{"formula": "Ca2Al2O5", "sg": "Ima2", "case": "Sc substituting for Ca, 1 in 8", "xc": "HSE06 hybrid DFT", "calculated largest spacing between adjacent energy levels near the Fermi level [eV]": 3.941, "calculated HOMO-LUMO energy gap ΔEHL [eV]": 1.234, "M_tot per cell [Bohr magnetons]": 1, "largest single-site spin moment (m_max) [Bohr magnetons]": 0.434}
{"formula": "Au2 Ba1 Ga2 Hf1", "sg": "P-6m2", "case": "(11-20) face, 4.4-Å-thick slab", "xc": "WC", "remark": "doubtful: it includes the strain energy of another functional's geometry", "E_surf [J m⁻²]": 1.3}
{"formula": "As1 N1 Zr2", "sg": "P4/mmm", "xc": "PET-OMAD-S (machine-learned potential)", "remark": "doubtful: the cell and its end members may not have kept one structure", "mixing energy relative to ZrN and ZrAs in the Fm-3m structure [meV per atom]": 533.5}
{"formula": "Y3Ni2Zn", "sg": "P4/mmm", "xc": "HSE06 hybrid DFT", "calculated E_gap [eV]": 0.0}